LaAg5Te4 in C2/m by PET-OMAD-S (machine-learned potential) -> volume per atom 26.9 A^3/atom
Al7Ni3Pt2Rh2 in P4/mmm, tetragonal by PBEsol (remark: without LO-TO splitting) -> highest Γ-point phonon frequency 386 1/cm
Sc2Mn4SiGeC2 in Amm2 by r2SCAN+rVV10 -> mean density of states in a window of roughly ±0.2 eV centred on EF 0.406 states/eV per atom, spin polarisation near the Fermi level -11.63 %, largest local spin magnetic moment μ_spin 1.818 μ_B
MgPbSrH6 in P3m1, trigonal by PET-MAD-S 1.6 (machine-learned potential) -> bulk elastic modulus 30 GPa
GeMg4O5 in I4/mmm, at 10 GPa by PBEsol -> calculated Eg 0.00 eV
B20 manganese monosilicide by HSE06 -> calculated Eg 0.00 eV [observed: band gap 0 eV (a metal, no gap)]
AgLaOSe in P4/nmm, tetragonal by HLE17 (remark: doubtful) -> conduction-band effective mass 5.62 mₑ
LiBi2NbO6 in R3 by PBEsol -> formation energy from the elements -1.96 eV per atom
Sn2CaS3 in P-3m1, trigonal, at a pressure of 1.5 GPa by r2SCANh+SOC -> calculated Eg 0.92 eV
Ga2In2Se3S in Fmm2, orthorhombic by HSE06 -> calculated Eg 0.29 eV
1T-MoS2 in P-3m1 by HSE06+D3(BJ) -> mean density of states in a window of roughly ±0.2 eV centred on EF 0.270 states/eV per atom, average vF 5.611 10⁵ m/s
tellurium dioxide in Ima2, orthorhombic, sheared by +3% between the [001] and [100] axes by r²SCAN (remark: doubtful) -> orientationally averaged effective hole mass (harmonic average) 2.127 mₑ
ZrIr2SiGe in I4mm, -1.5% uniaxial strain along [001] by PET-MAD-S 1.6 (machine-learned potential) -> strain energy Es 3.691 meV/atom, tension-positive uniaxial stress -4.808 GPa
Cd3Fe4Ge in P4/mmm, tetragonal, fixed Fe4Al3Ge cell by PBEsol -> mean nearest-neighbor separation 2.433 Å, average distance from the Cd site to its 8 nearest neighbors 2.503 Å
InScY2N in P4/mmm, tetragonal by LDA -> mean density of states in a window of roughly ±0.2 eV centred on EF 0.455 states/eV per atom
Sn3S in Pmm2, +2% biaxial strain in the (001) plane by r²SCAN (remark: doubtful: the k-mesh, or the interpolation on it, may be too coarse) -> mean density of states in a window of roughly ±0.2 eV centred on EF 0.349 states/eV per atom, average vF 8.274 10⁵ m/s
NbCs2O3F in I4mm, tetragonal by HSE06 -> formation energy from the elements -2.60 eV per atom
MgAgP in P4/nmm by PBEsol -> bulk elastic modulus 88 GPa
Mg4La2AuAg in Amm2, Amm2 order with 44% unlike pairs by PET-OMat-S (machine-learned potential) -> formation energy from the elements -0.39 eV per atom
Ga5Co4Rh in P4/mmm, tetragonal, under uniaxial strain of +1% in the [001] direction by HSE06 -> calculated Eg 0.00 eV
Ba3RuSb2O6 in P-3m1 by CHGNet 0.3.0 (machine-learned potential) (remark: without LO-TO splitting) -> highest Γ-point phonon frequency 409 1/cm
S in Pnnm by GW (G0W0@r2SCAN) -> calculated direct band gap 3.856 eV
Ta5Ti3 in P4/mmm, tetragonal by PBEsol -> spectral reflectance at 589 nm 46.23 %, optical constant n at 589 nm 2.158, optical constant n at 193 nm 0.955, extinction coefficient k at 193 nm 2.675
IrTi in P4/mmm, tetragonal, under uniaxial strain of +0.8% in the [110] direction by r²SCAN -> calculated Eg 0.00 eV [observed: unstrained IrTi (phase not stated): band gap 0 eV (a metal, no gap)]